According to r2SCAN, a manganese dopant on a carbon site in 4H-silicon carbide (space group P63mc) (4H, C(k) site, q = +2, 3 unpaired electrons, off-center Mn resembling an interstitial-vacancy pair) has a Mn self-force constant along the softest principal axis of 14.0 eV/Å², an on-site force constant of Mn along the intermediate principal axis of 24.6 eV/Å² and an on-site IFC of Mn (stiffest axis) of 24.6 eV/Å².